DFT results

[r²SCAN] TaNb14Pd [Cmmm]: resistivity × MFP, worst axis = 9.85 ×10⁻¹⁶ Ω m²
[r2SCAN+rVV10] Y6Au2TeSe3 [C2/m]: resistivity × MFP, worst axis = 41.4 ×10⁻¹⁶ Ω m²